DFT results

When BF3 (P-1) is calculated with HSE06+D3, the theoretical band gap is 10.61 eV.
We ran r²SCAN on InGaAl2Bi3As (Cm) and found that its theoretical band gap is 0.00 eV.
We ran PBEsol on Sc4Nb4MoC4N5 (P-3m1) and found that its theoretical band gap is 0.00 eV.
When HfW2O8 (P-3m1) is calculated with HSE06, the theoretical band gap is 5.31 eV.